Calculations on dissolved Re in RuSi in Pm-3m (rich limits set by the pure elements or spontaneous vacancies, ignoring other compounds) with PBEsol on r²SCAN geometries (remark: the same calculation in r2SCAN missed its lab check; may not be converged with the cell's size; this route is in doubt) yield an equilibrium activation energy of diffusion by Si vacancies, from its most stable site (Ru-rich) of 4.65 eV and an equilibrium activation energy of diffusion by Si vacancies, from its most stable site (Si-rich) of 7.41 eV.